{"compound": "cubic H6KMnNa", "space_group": "F-43m, no. 216", "method": "rSCAN", "effective mass of electrons [m₀]": 1.93}
{"compound": "hexagonal BaGe3O4", "space_group": "P-62c, no. 190", "method": "PET-OMat-S (machine-learned potential)", "mean atomic volume [Å3/atom]": 17.7}
{"compound": "monoclinic GeMg2Pb3Se8Sn2", "space_group": "C2/m, no. 12", "method": "HSE06", "computed E_gap [eV]": 0.46}
{"compound": "hexagonal Se8Ta3W", "space_group": "P-6m2, no. 187", "method": "HSE06+D3(BJ)", "remark": "doubtful: it includes the strain energy of another functional's geometry", "ΔEf [eV/atom]": -0.82}
{"compound": "orthorhombic Fe3PtZr8", "space_group": "C222, no. 21", "system": "+3.6% [001]/[010] shear strain", "method": "r2SCAN", "mean nearest-neighbor separation [angstrom]": 2.680, "shortest Zr–X distance (X in the first shell) [angstrom]": 2.617, "longest center-to-vertex distance in the Zr coordination polyhedron [angstrom]": 2.849}
{"compound": "ZrNiGa", "space_group": "P63/mmc", "method": "PBEsol+DMFT", "maximum PM-phase persistent d-shell moment [Bohr magnetons]": 0.100, "largest instantaneous d-shell moment m_inst [Bohr magnetons]": 1.042, "quasiparticle mass renormalisation": 1.165}
{"compound": "Cs2H2Te", "space_group": "C2/c", "system": "-1% biaxial strain in the (010) plane", "method": "r2SCAN", "total energy per atom referenced to zero strain [meV per atom]": 0.410, "mean in-plane stress (negative in compression) [GPa]": -0.181}
{"compound": "Cs2CaZn2S4", "space_group": "C2/m", "system": "+2% uniaxial strain along [010]", "method": "SevenNet-l3i5 (machine-learned potential)", "total energy per atom referenced to zero strain [meV per atom]": 1.528, "tension-positive uniaxial stress [GPa]": 0.872}